substrate-free ZrO$_{2}$ film 6 cation layers thick, cut parallel to the (101) plane of the tetragonal P42/nmc crystal, indexed on a 3.6 × 3.6 × 5.2 Å cell, bare, doped with 1 Ba for Zr and 1 O vacancy per 45 Å² cell, dopants in the outermost cation layer / r2SCAN on r2SCAN+rVV10 geometries (remark: the same calculation in r2SCAN+rVV10 missed its lab check; includes the doped film's leaving its phase with the dopants in the middle) / ΔE$_{seg}$(Ba) relative to the central layer, negative favors segregation -2.359 eV per Ba
a free-standing (001) film of 6 cation layers cut from monoclinic (P21/c) Hf0.5Zr0.5O2, Hf and Zr in alternate planes, 2×1 cell, bare, doped with 1 Ba for Hf and 1 O vacancy per 53 Å² cell, dopants in the second cation layer at the face with the lower vacuum level before doping / PBEsol on r2SCAN+rVV10 geometries (remark: the same calculation in r2SCAN+rVV10 missed its lab check) / ΔE$_{seg}$(Ba) relative to the central layer, negative favors segregation -1.095 eV per Ba